| Compound | Space group | System | Functional | Remark | Result |
|---|---|---|---|---|---|
| hexagonal niobium mononitride | P-6m2, #187 | interstitial germanium diffusion | r2SCAN | - | Bader charge of Ge in the lowest-energy configuration -0.38 e; magnetic moment of Ge in the lowest-energy state 0 Bohr magnetons; defect relaxation volume in the ground state 23.0 Å3; shortest Ge-N distance in the lowest-energy state 1.87 Å; shortest Ge-Nb distance in the lowest-energy state 2.40 Å |
| bare wurtzite ZnO(10-10) | - | ligand transfer O* + TaF5 → O-TaF4* + F*, which hands F to a top Zn atom (originally bonded to 3 O), 1.34 nm² cell | r2SCAN+rVV10 | not checked against measurements; a higher saddle may lie on the way; the saddle may be that of another motion | energy barrier from the adsorbed state 1.00 eV; transition-state energy vs. reactants at infinite separation -2.13 eV; activation energy of the reverse reaction 0.02 eV |
| zincblende zinc(II) sulfide | - | sulfur-site tin, under the most favourable growth conditions for the dopant, Δμ_Sn = 0 eV and Δμ_S = -1.97 eV relative to the elemental phases | r2SCAN with HSE06 band edges | not checked against measurements | formation energy at the VBM for charge state +2 0.70 eV; formation energy at the VBM for charge state +1 1.36 eV; formation energy at the VBM for charge state 0 2.98 eV; formation energy at the VBM for charge state -1 5.28 eV; formation energy at the VBM for charge state -2 8.33 eV; formation energy with the Fermi level at midgap 2.98 eV |
| reaction Ir(MeCp)(chd)* → Ir(MeCp)* + chd* on Ir(111) precovered with 5.6 CO per nm² | - | 1.61 nm² cell, chd: 1,3-cyclohexadiene | RPBE//rev-vdW-DF2 | any barrier to entering the layer is left out; DFT didn't follow the whole path | apparent activation barrier, referenced to the gas-phase reactant 2.64 eV |
| gas-phase oxidative addition WCp2 + SiH2Cl2 → WH(SiHCl2)Cp2 | - | - | transition-state theory with Eckart tunneling on ωB97M-V//ωB97X-D3(BJ) | this method missed its lab check on rates; part of the path wasn't followed, so the barrier may be higher; needs a change of spin, so may be far slower; overstated, as the saddle lies below the reactants; may be far slower at low pressure; strong spin-orbit coupling is left out | log10 of the fraction of collisions that react via the triplet pathway at 100 °C in the high-pressure limit -6.3; log10 of the fraction of collisions that react via the triplet pathway at 200 °C in the high-pressure limit -6.1; log10 of the fraction of collisions that react via the triplet pathway at 300 °C in the high-pressure limit -6.0; log10 of the fraction of collisions that react via the triplet pathway at 400 °C in the high-pressure limit -5.9 |
| a-SiO2, surface OH number density = 4.1 per nm² | - | etch step (*O)SiF3 + HF(g) + H2O(g) → *OH + H2O(g) + SiF4(g) (HF breaking the last Si-O back bond, with H2O as the proton's relay; once the site has reacted with 2 HF), initial bond lengths at one Si site: Si–F 1.57, 1.57, 1.57 Å, Si–O 1.59 Å, cell area 1.45 nm² | ωB97M-V//r2SCAN+rVV10 with a CCSD(T) cluster correction | r2SCAN+rVV10 missed its lab check on barriers; one patch of a glass that a learned potential made; one site of one small amorphous model; the surface is metastable, as it has a lower form | energy barrier from the adsorbed state 0.68 eV; transition-state energy vs. reactants at infinite separation -0.62 eV; barrier for the reverse step, starting from the adsorbed products 0.32 eV |
| Ru(tmm)(CO)3 adsorbed on Ru(0001) precovered with 7.5 CO per nm² | - | 1.59 nm² cell, tmm: trimethylenemethane | r2SCAN+rVV10//rev-vdW-DF2 | the same calculation in rev-vdW-DF2 missed its lab check on clean surfaces; an adsorbed state may be short-lived | adsorption energy relative to that on the clean surface (positive = destabilized) 0.79 eV |
| wurtzite beryllia | - | complex formed by oxygen-site fluorine and beryllium-site boron, charge -2, C1 symmetry, atom: the defect's F, with 3 Be as neighbours | r2SCAN | - | largest principal self-force constant with all other atoms frozen 21.7 eV/Å²; intermediate principal value of the onsite force-constant tensor Φii (all other atoms clamped) 11.4 eV/Å²; on-site force constant along the softest direction (all other atoms fixed) 10.4 eV/Å² |